Simulation summary

We ran DD-RSH-CAM on the point defect Au_{i} in rhombohedral germanium telluride (remark: a lower state may be missing; this method missed its lab check) and found that its lowest stable charge is -1 e.